Calculations on H2 adsorbed on a full inhibitor layer of hexafluoroacetylacetone (enol) (bound by Hhfac + OH* → C5HO2F6* + H2O; 0.7 per nm²) on SiOCH model surface of methylated a-SiO₂ (2.8 Si-CH₃/nm², 1.4 OH/nm²) (1.45 nm² surface unit cell) with transition-state theory on HSE06-D3(BJ)//r²SCAN+rVV10 (remark: r2SCAN+rVV10 missed its lab check on layers' densities and losses; one patch of a glass that a learned potential made; the slab may have a lower form) yield a lg(k_des/s⁻¹), molecular desorption, T = 150 °C of 12.5, a lg(k_des/s⁻¹), molecular desorption, T = 250 °C of 12.4, a lg(k_des/s⁻¹), molecular desorption, T = 350 °C of 12.4 and a lg(k_des/s⁻¹), molecular desorption, T = 450 °C of 12.3.

With transition-state theory on r²SCAN+rVV10, we obtain for H2 adsorbed on amorphous Si3N4 with 4.3 NH2 and 4.3 NH per nm², carrying the product of Ru(dmbd)(CO)3 → Ru(dmbd)(CO)2* + CO (1.16 nm² surface unit cell) (remark: not checked against measurements; one patch of a glass that a learned potential made; the slab has a lower form) a lg(k_des/s⁻¹), molecular desorption, T = 450 °C of 13.2.